DFT results

Compound  Symmetry  System  Functional  Remark  Result
Pt4Au2Se3S3  P3m1  -  MACE-MPA-0 (machine-learned potential)  -  formation energy -0.25 eV per atom
C5H12Cl2N2Pd  P212121  at 3 GPa  r2SCAN+rVV10  -  longest Cl bond length in the first coordination shell 2.764 Å; ΔV/V -11.87 %
Co2Ni2Cu  R3m  -  MACE-MPA-0 (machine-learned potential)  -  lowest Γ-point phonon frequency excluding acoustic modes (imaginary reported as negative) 81.72 cm-1
MgIn2SiN4  I-42m  -  HSE06  -  theoretical min. direct gap 2.610 eV
CrAl  Fd-3m  -  HISS  -  theoretical band gap 0.69 eV
C14H8O2  P2_1/c  -  HSE06+D3(BJ)  -  theoretical band gap 3.58 eV
ordered Hf0.5Zr0.5Co2  P-3m1  -  PBEsol  -  formation energy -0.38 eV per atom
RbAsI4O12  C2  -  LDA  doubtful: it includes the strain energy of another functional's geometry  formation energy -0.61 eV per atom